{"compound": "Ca3In", "space_group": "Fm-3m", "system": "+1.5% biaxial strain in the (111) plane, other dimensions held", "method": "CHGNet 0.3.0 (machine-learned potential)", "energy relative to the unstrained cell [meV/atom]": 2.504, "mean in-plane stress, positive in tension [GPa]": 0.704}
{"compound": "MnFeNi6", "space_group": "P4/mmm", "method": "optB86b-vdW", "volume [Å³/atom]": 10.9}
{"compound": "Be1 C1 Te1 Ti1", "space_group": "R3m", "method": "LDA", "density of states within about 0.2 eV of the Fermi level [states/eV per atom]": 0.693, "mean Fermi velocity [10⁵ m/s]": 3.203}
{"compound": "cubic perovskite MgTiO3", "method": "TASK", "calculated band gap [eV]": 2.88, "measured": "MgTiO3 (geikielite, R-3): band gap 3.7 eV"}
{"compound": "Ge1 O4 Si1", "space_group": "Cmmm", "system": "at 6 GPa", "method": "PBE", "volume [Å³/atom]": 8.7}
{"compound": "Ga2 S1 Se1", "space_group": "R3m", "system": "shear strain of +1.12% between the [1-100] and [0001] directions", "method": "PBE+D3(BJ)", "remark": "doubtful", "static dielectric constant": 9.7}
{"compound": "Cl12 Cs4 Ge1 Ti1", "space_group": "R-3m", "method": "r2SCAN+D3(BJ)", "remark": "doubtful", "hole mass (harmonic mean over directions) [m_e]": 2.002}
{"compound": "Ga", "space_group": "Im-3m", "method": "PBE", "density of states within about 0.2 eV of the Fermi level [states/eV per atom]": 0.413}
{"compound": "Ga1 Ge11 Mn12 Y2", "space_group": "P6mm", "method": "PBE", "formation energy [eV/atom]": -0.30}
{"compound": "LiCaCrF6", "space_group": "P-31c", "method": "PET-OMat-S+D3(BJ) (machine-learned potential)", "volume [Å³/atom]": 12.5}
{"compound": "ZnSnCl6", "space_group": "R-3", "method": "WC", "calculated smallest direct gap [eV]": 1.653}
{"compound": "Bi1 K3", "space_group": "Fm-3m", "system": "at 2 GPa", "method": "GW (G0W0@PBE)", "calculated smallest direct gap [eV]": 1.384}
{"compound": "C6 Si5 Zr1", "space_group": "P31m", "method": "GFN1-xTB (tight binding)", "remark": "doubtful", "electron effective mass [m_e]": 4.84}
{"compound": "Ba2 O6 Ti1 Zr1", "space_group": "P4/mmm", "system": "under biaxial strain of +1% in the (100) plane", "method": "rigid-ion Morse (force field)", "energy relative to the unstrained cell [meV/atom]": 2.897, "mean in-plane stress, positive in tension [GPa]": 3.319}
{"compound": "ZnSiO3", "space_group": "Imm2", "method": "MACE-MPA-0 (machine-learned potential)", "bulk modulus [GPa]": 194, "measured": "ZnSiO3 (ilmenite): bulk modulus 216 GPa (K' assumed 4, static compression XRD)"}
{"compound": "HfVS4", "space_group": "R-3m", "method": "PBEsol", "calculated band gap [eV]": 0.00}
{"compound": "Cr1 N6 Nb4 Ta1", "space_group": "P3m1", "system": "+0.8% [11-20] uniaxial strain", "method": "PBEsol", "volume [Å³/atom]": 10.3}
{"compound": "In6P5As", "space_group": "C222", "system": "-2.4% biaxial strain in the (001) plane", "method": "GFN1-xTB (tight binding)", "volume [Å³/atom]": 26.3}
{"compound": "Mg2AgCd", "space_group": "Fm-3m", "method": "PBE", "density of states within about 0.2 eV of the Fermi level [states/eV per atom]": 0.275, "mean Fermi velocity [10⁵ m/s]": 12.62}
{"compound": "CaOsO3", "space_group": "I4/mcm", "method": "r2SCAN+rVV10", "remark": "doubtful: it includes the strain energy of another functional's geometry", "formation energy [eV/atom]": -1.93}
{"compound": "Hf1 O4 Ti1", "space_group": "I-4m2", "method": "RPBE", "electron effective mass [m_e]": 0.84}
{"compound": "Be1 Cd1 Se1 Te1", "space_group": "Pmm2", "method": "PBE", "formation energy [eV/atom]": -0.46}
{"compound": "Fe5 Ni3", "space_group": "Cmmm", "system": "under biaxial strain of +2.4% in the (100) plane", "method": "SevenNet-l3i5 (machine-learned potential)", "energy relative to the unstrained cell [meV/atom]": 14.67, "mean in-plane stress, positive in tension [GPa]": 8.615}
{"compound": "NiCu9", "space_group": "P-6m2", "system": "+2% uniaxial strain along [11-20]", "method": "EAM (force field)", "volume [Å³/atom]": 11.9}
{"compound": "Sc5AlN6", "space_group": "C2/m", "method": "PET-OMat-S (machine-learned potential)", "lowest optical phonon at the zone centre (negative if imaginary) [cm⁻¹]": 159.3}
{"compound": "GaB5N4As2", "space_group": "P3m1", "system": "at 2 GPa", "method": "rev-vdW-DF2", "volume [Å³/atom]": 11.0}
{"compound": "cubic ReO3", "space_group": "Pm-3m", "system": "+1% uniaxial strain along [001]", "method": "PBEsol", "remark": "doubtful", "density of states within about 0.2 eV of the Fermi level [states/eV per atom]": 0.224}
{"compound": "Ag1 Mo3", "space_group": "P2/m", "system": "+3% [100] uniaxial strain", "method": "LDA", "longest distance from Mo to its first shell of neighbours [Å]": 3.252, "mean transverse strain [%]": -1.287}
{"compound": "Au1 Cu1 Sn2", "space_group": "R-3", "method": "PET-MAD-S 1.6 (machine-learned potential)", "remark": "without LO-TO splitting", "highest zone-center phonon [cm-1]": 209}
{"compound": "Hg1 S2 Zn1", "space_group": "R3m", "system": "in the CdZnS2 lattice", "method": "MACE-MPA-0 (machine-learned potential)", "bulk modulus [GPa]": 62}
{"compound": "Co3 Fe4 Ni1", "space_group": "Cmmm", "method": "MEAM (force field)", "volume [Å³/atom]": 11.6}
{"compound": "zincblende CdS", "method": "PBE", "shear modulus (Hill average) [GPa]": 16.38, "Young's modulus (Hill average) [GPa]": 44.63, "elastic constant C44 [GPa]": 23.58, "measured": "CdS (P63mc): Young's modulus 45 GPa; CdS (hexagonal, P63mc): shear modulus 15 GPa (293 K, polycrystal average from single-crystal data)"}